Computed values

Crystal & Symmetry & Case & Method & 300 K resistivity of 8-nm-wide square nanowires from r2SCAN, corrected for spin-orbit interaction where applicable [μΩ·cm] \\
\hline
PdRhMg$_4$ & I422, no. 97 & spin-orbit: if heavy & r2SCAN & 19.9 \\